CdZnSe2 (P-4m2), N on Se's site
functional: HSE06 hybrid DFT
remark: further charges may be stable
(0/−) CTL above the VBM: 0.14 eV
(0/−) CTL below the CBM: 1.70 eV

CrSe4Te (P2/m, no. 10), (100) surface, top layer Se, then Se and CrTe
functional: r2SCAN+rVV10
atom-projected moment m of the Cr atoms closest to the surface: 2.73 μ_B

lanthanum titanium antimonide (La3TiSb5) (P63/mcm, no. 193), (10-10) surface, top layer La, then Sb
functional: r2SCAN+rVV10
direction-averaged surface stress (tensile positive): 0.5 N/m

rock-salt magnesium selenide (Fm-3m, no. 225), selenium vacancy (V_Se), optimal growth conditions for forming the defect
functional: r2SCAN with HSE06 band edges
remark: further charges may be stable
E_form (EF at midgap): 0.14 eV

barium silver scandium sulfide (BaAgScS3) (Pnma, no. 62), substitutional zirconium impurity at the scandium site (Zr_Sc)
functional: r2SCAN with HSE06 band edges
remark: further charges may be stable
number of unpaired electrons (q = +1): 0.00
number of unpaired electrons (q = 0): 1

barium strontium oxide (Ba5SrO6) (C2/m, no. 12), substitutional lithium impurity at the strontium site (Li_Sr), optimal growth conditions for forming the defect
functional: r2SCAN with HSE06 band edges
defect formation energy ΔHD,q (q = +1, EF = EV): 1.71 eV
defect formation energy ΔHD,q (q = -1, EF = EV): 2.38 eV

TiGeTe6 (C2/m), (100) surface, ending in 2 Te over 2 Te and Te, from the bulk band edges
functional: HSE06 hybrid DFT
EA: 4.39 eV

STeU (Pnma, no. 62), (100) surface, top layer Te, then S
functional: r2SCAN meta-GGA
specific surface energy: 0.66 J m⁻²

berndtite (tin disulfide) (P-3m1, no. 164), substitutional phosphorus impurity at the sulfur site (P_S)
functional: r2SCAN+rVV10 with HSE06 band edges
remark: further charges may be stable
PL FWHM (300 K, hole capture, initial charge -1): 0.34 eV

lithium neodymium germanide (Li4Nd3Ge4) (Immm, no. 71), (011) surface, top layer LiNd, then Ge
functional: r2SCAN meta-GGA
vacuum work function: 3.20 eV

O3-NaO2Rh, sodium self-interstitial (Na_i)
functional: HSE06 hybrid DFT
remark: further charges may be stable
(+/0) CTL above the VBM: 2.35 eV
(+/0) CTL below the CBM: 0.86 eV

niobium iron nitride (Nb4Fe2N) (Fd-3m, no. 227), (100) surface, top layer a half layer of Nb, then Nb
functional: r2SCAN meta-GGA
vacuum work function: 3.44 eV

Y3Cu3Sb4 (I-43d), Te on Sb's site
functional: r2SCAN with HSE06 band edges
(+/0) CTL above the VBM: 0.62 eV
(+/0) CTL below the CBM: 0.01 eV

In2MoO10Te2 (P21/c, no. 14), substitutional antimony impurity at the tellurium site (Sb_Te), 4e site, x = 0.19, y = 0.19, z = 0.47, in the growth limit that most favours the defect
functional: r2SCAN+rVV10 with HSE06 band edges
defect formation energy ΔHD,q (q = +1, EF = EV): -0.85 eV
defect formation energy ΔHD,q (q = 0, EF = EV): 1.45 eV
defect formation energy ΔHD,q (q = -1, EF = EV): 3.12 eV

rubidium samarium oxide (RbSmO2) (R-3m, no. 166), samarium on the rubidium site (Sm_Rb)
functional: r2SCAN with HSE06 band edges
remark: further charges may be stable
PL FWHM (300 K, hole capture, initial charge +1): 0.62 eV

Fe6Ga5 (C2/m), (110) surface, ending in half a plane of Ga over FeGa
functional: r2SCAN meta-GGA
vacuum work function: 4.38 eV